## sphalerite-type CdTe, antimony replacing cadmium, 1 of 16 replaced
GGA-PBEsol results
max. atomic spin moment ms: 0.172 μ_B

## orthorhombic CdZnSiO4 [No. 74]
PBE+D3(BJ) results
electron effective mass m*: 0.28 m_e

## Ca2N, (11-20) film, about 9 Å thick
r2SCAN+rVV10 results
work function φ: 2.4 eV

## cubic Cu3NF3 [No. 221]
GGA-PBEsol results
remark: doubtful: the average over energy may be far from the value at the Fermi level itself, and can even change the other way
DOS within ~0.4 eV of EF: 0.592 states/eV per atom

## 4H-SiC, (10-10)-oriented surface, 5.3-Å-thick slab passivated with hydrogen
HSE03 results
computed band gap: 4.0 eV
experiment: bulk SiC (4H, P63mc): band gap = 3.26 eV (below 5 K)

## HfZr2N3 [Immm], (010) surface, 9.1 Å film
GGA-PBEsol results
DOS within ~0.2 eV of EF: 0.412 states/eV per atom

## 2H-WSSe [P63mc], sheet, 1 layer
PBE+D3(BJ) results
remark: doubtful
electron affinity (EA): 3.2 eV

## monoclinic ordered Ge0.5Si0.5O2 [No. 7]
PBE0@PBE results
computed band gap: 6.9 eV